Computed values

Calculations on CrV2Se6 (C2/m) with r2SCAN+rVV10 yield a C46 of 12.7 GPa. Calculations on Sr5Cr3F19 (P1) with r2SCAN+U yield a C24 of -1.0 GPa, a C25 of -1.2 GPa, a C26 of -2.3 GPa, a C34 of 2.4 GPa, a C35 of 7.8 GPa and a C36 of 4.6 GPa.